First-principles data

Al8Sn (I4/mmm); r2SCAN; G: 24 GPa; modulus of elasticity: 66 GPa
Ti8O13 (R-3); HSE06; calculated band gap: 0.54 eV
rhombohedral Sb; r2SCAN+rVV10; crystal density: 6.59 g cm⁻³; cohesive energy Ec: 2.80 eV per atom; density of states at the Fermi energy: 0.074 per eV per atom [expt.: density = 6684 kg/m³, or 6.684 g/cm³ (α, 293 K), cohesive energy = 2.75 eV per atom (experimental)]
ThCu4Zn2 (I4/mmm); r2SCAN; formation enthalpy: -0.22 eV per atom
Cu8Ge7SiO8N8 (Cm); r2SCANh; cell volume per atom: 13.0 Å3/atom
ZnSe; the study of doping limits (r2SCAN, against HSE06's band edges); p-type doping limit above the VBM: -0.47 eV; n-type doping limit below the conduction band minimum: -0.15 eV
NiAs-type IrSn; r2SCAN; bulk modulus K: 173 GPa
Ti6GaSb (Amm2); r2SCAN; max. atomic moment: 0.92 Bohr magnetons; saturation magnetization: 0.00 T; spin polarization ratio at the Fermi energy (absolute value): 0.00 %; energy by which FM order is favored over the best competing order: -20 meV per magnetic atom